Simulation summary

DFT-r2SCAN run on Pd at the Σ17 (530)[001] STGB in bcc Mo, Mo substitutional site, 2.6 Å off the boundary plane, 1 solute/0.87 nm² (remark: this method missed its lab check) finished: segregation energy from a substitutional site in bulk Mo (negative if bound) = -0.36 eV